{"compound": "(100)-oriented TiTe4 surface", "space_group": "P4/mcc", "system": "outermost layer Te, subsurface Te and Ti", "method": "r2SCAN+rVV10", "specific surface energy [J/m^2]": 0.40}
{"compound": "Ba2Cu2FeF12", "space_group": "P-1", "system": "(010) surface, ending in half a plane of F over half a plane of F, half a plane of Fe, half a plane of F, half a plane of F and F", "method": "DFT (r2SCAN)", "specific surface energy [J/m^2]": 0.64}
{"compound": "baddeleyite-type TiO2", "space_group": "P21/c", "system": "(010) surface, ending in half a plane of O over O", "method": "DFT (r2SCAN)", "specific surface energy [J/m^2]": 1.40, "expt.": "TiO2 (rutile, P42/mnm): mean surface energy 2.2 J/m² (anhydrous surface)"}
{"compound": "(210)-oriented NiPS surface", "space_group": "P2_13", "system": "outermost layer S (out of PS), subsurface Ni, P (out of PS) and PS", "method": "DFT (r2SCAN)", "specific surface energy [J/m^2]": 0.78}